We ran GGA-PBE on defect chalcopyrite CdGa₂Se₄ ((001) plane strained biaxially by -1.5%, remaining dimensions unchanged) and found that its average distance from each atom to its closest neighbor is 2.477 angstrom, its shortest center-to-vertex distance in the Cd coordination polyhedron is 2.666 angstrom and its maximum distance from Cd to its first-shell neighbors is 2.666 angstrom.
We ran GGA-PBE on Ni2Ge [P63/mmc] (+2% biaxial strain in the (0001) plane, other dimensions held) and found that its average distance from each atom to its closest neighbor is 2.430 angstrom, its shortest center-to-vertex distance in the Ni coordination polyhedron is 2.372 angstrom and its maximum distance from Ni to its first-shell neighbors is 2.692 angstrom.